Computed values

[HSE06 hybrid DFT] carbon on the oxygen site with added fluorine near the interface of a-HfO2 on a-InGaZnO4, 3.1 Å into the a-InGaZnO4 from interface 1 (remark: one site in one model; includes a wider rearrangement of the stack; an unsure charge correction; not checked against measurements): binding energy (positive if bound) relative to interstitial F 5.0 Å into the amorphous InGaZnO4 (Fermi level at the VBM of amorphous InGaZnO4) = 0.82 eV, binding energy (positive if bound) relative to interstitial F 5.0 Å into the amorphous InGaZnO4 (Fermi level at mid-gap of amorphous InGaZnO4) = 0.82 eV, binding energy (positive if bound) relative to interstitial F 5.0 Å into the amorphous InGaZnO4 (Fermi level at the CBM of amorphous InGaZnO4) = 0.82 eV
[HISS] alpha-aluminium oxide, interstitial silver atom (Ag_i), overall spin moment 1 μB when the defect charge is +2, 0 μB when it is +1 (remark: the same atoms are lower as another defect; this method missed its lab check): transition level above valence band (+2/+1) = 2.46 eV, transition level below conduction band (+2/+1) = 6.99 eV
[harmonic transition-state theory on rev-vdW-DF2] the reaction SiBr3CH3* → SiBr2CH3* + Br* on Si-terminated Mo5Si3(110) (remark: this method missed its lab check on barriers; DFT didn't follow the whole path): log10 of the backward rate constant in s⁻¹ (300 °C, per site at unit coverages) = -4.7, log10 of the reaction probability per collision from the gas (300 °C) = -3.6
[HSE06 hybrid DFT] alpha-quartz SiO2 in P3221, Al on Si's site next to S on O's site, charge +2, spin 1/2, about C1 symmetry, nucleus: O with 2 Si at 1.62 to 1.63 Å, 2.85 Å from the atom with the most spin: isotropic ¹⁷O hyperfine coupling a = -12.8 MHz, axial ¹⁷O hyperfine coupling b (A∥ = a + 2b) = -4.30 MHz, quadrupole coupling eQVzz/h of ¹⁷O = -5.24 MHz, field-gradient asymmetry η = 0.29, net spin on the atom (in its Voronoi cell) = 0.029 electrons, net s spin on the atom (in its PAW sphere) = 0.002 electrons
[HSE06 hybrid DFT] MgO in Fm-3m, Sc on Mg's site next to a vacancy of O, charge 0, spin 1/2, about C2v symmetry, nucleus: O with 6 Mg at 2.09 to 2.13 Å, 3.61 Å from the atom with the most spin, mean of 4 alike: isotropic ¹⁷O hyperfine coupling a = -10.4 MHz, axial ¹⁷O hyperfine coupling b (A∥ = a + 2b) = -1.24 MHz, quadrupole coupling eQVzz/h of ¹⁷O = -0.09 MHz, net spin on the atom (in its Voronoi cell) = 0.009 electrons, net s spin on the atom (in its PAW sphere) = 0.001 electrons, net p spin on the atom (in its PAW sphere) = 0.005 electrons
[ωB97M-V//r2SCAN+rVV10] fluorinated bixbyite In2O3(111), with 3.4 F per nm², ligand transfer F* + HBr → Br* + HF, which hands Br to a top In atom (originally bonded to 3 O and 3 F), 1.78 nm² cell (remark: r2SCAN+rVV10 missed its lab check on barriers; a barrierless path may exist): transition-state energy (relative to the separated reactants) = 0.26 eV, reverse barrier (from the adsorbed products) = 1.40 eV
[HSE06 hybrid DFT] near-interface Ga vacancy, HfO2 on (110) GaAs, interface 2 (lower GaAs (110) vs HfO2), 7.1 Å into GaAs, site with 4 As bonds (remark: one site in one model; this method missed its lab check): effective correlation energy U (charge -2) = 0.32 eV
[HSE06-D3(BJ)//r2SCAN+rVV10] β-Si3N4(0001) with 6.0 NH2 and 6.0 NH per nm², reaction N-H* + AlH3(NMe3) → N-AlH2(NMe3)* + H2 (first ligand exchange), 1.50 nm² cell: lowest unoccupied level of the slab (after the step, with any gaseous product gone, relative to vacuum) = -0.65 eV
[PW6B95-D3(BJ)//ωB97X-D3(BJ)] reactant complex of the gas-phase protolysis Al(CH3CH(CH3)O)(CH3)2 + HBr → Al(CH3)2Br + CH3CH(CH3)OH, calculated as a singlet (remark: not checked against measurements): enthalpy at 298 K relative to the separated reactants = -28.9 kJ/mol
[RPBE//r2SCAN+rVV10] otherwise clean GaAs(001) with the α variant of the centred 4×4 reconstruction, reaction C(CH3)3* → H* + CH2C(CH3)2(g) (β-hydride elimination; the group's β H atom goes to a surface Ga atom that is two bonds from its site) at the two atoms of one dimer (Ga-C(CH3)3 and bare As), central dimer of the block, 1.28 nm² surface cell (remark: not checked against measurements): reaction energy (to the separated products) = 0.86 eV, reaction energy (to the adsorbed products, before desorption) = 0.80 eV, desorption energy of the gaseous product = 0.06 eV
[r2SCAN meta-GGA] amorphous In-Ga-O with In:Ga = 1:2, Ga atom (bonded to 4 O; 3.64 Å from the defect) at an O vacancy holding one H (charge -1; as H on metal; the missing O was bonded to 2 In and 1 Ga; nearest metals Ga at 1.6 Å, In at 2.4 Å, In at 2.5 Å, Ga at 3.2 Å and Ga at 3.4 Å) (remark: such values missed their lab check; a learned potential made the glass; metals trap two of the electrons, and in HSE06 such forms are almost never as stable as charge +1; includes a lasting rearrangement of the glass; the sign means little, as η is near 1): quadrupole coupling C_Q of ⁷¹Ga = 13.2 MHz, field-gradient asymmetry η = 0.92
[HSE06-D3//r2SCAN+rVV10] Ta(NMe2)5 adsorbed on Ge(100)-(2×1), with one OH and one H on each dimer, and every OH on the same side of the row, coverage 0.78 per nm², reacted: split into TaC8H25N4O (with OH from the surface, unbound) and C2H6N (on Ge), 1 Ta-N bond opened (remark: not checked against measurements; other products may be lower): reactive adsorption energy from the gas (negative if exothermic) = -1.33 eV
[rev-vdW-DF2] AlH2Cp adsorbed on Al-terminated D023-ZrAl3(110) (remark: this method missed its lab check on binding energies): harmonic free energy of adsorption at 10 Pa (200 °C) = -1.08 eV, harmonic free energy of adsorption at 10 Pa (300 °C) = -0.80 eV, harmonic free energy of adsorption at 10 Pa (400 °C) = -0.52 eV
[HISS] Si dangling bond (backed by two Si and one O) with added O near the interface of SiO2 on Si0.75Ge0.25(001) strained to Si, depth in Si0.75Ge0.25 = 0.8 Å, relative to interface 2 (remark: one site in one model; the site was built around H, so may be tight; a lower structure may be missing; the passivant also bonds to other atoms; not checked against measurements): passivation reaction energy (negative if exothermic) exchanging atoms with O2 molecules (Fermi level at mid-gap of Si0.75Ge0.25) = -3.43 eV, passivation reaction energy (negative if exothermic) from H2O, releasing H2 (Fermi level at mid-gap of Si0.75Ge0.25) = -0.67 eV
[r2SCAN+rVV10//rev-vdW-DF2] SiCl2OCH3* → SiClOCH3* + Cl* on Si-terminated HfSi(210) (b < c < a) (remark: the same calculation in rev-vdW-DF2 missed its lab check): activation barrier from the adsorbed reactant = 0.09 eV
[r2SCAN meta-GGA] Ti solute in the Σ19 (331)/[1-10] symmetrical tilt grain boundary of fcc Al, one solute per 0.87 nm² of boundary area (remark: this method missed its lab check; may depend on the cell's size): segregation energy from a substitutional site in bulk Al (negative if bound) (most stable site) = -0.08 eV